First-principles data

According to rVV10, CuZnCl3 (#36) has a ΔE_f of -0.96 eV atom⁻¹.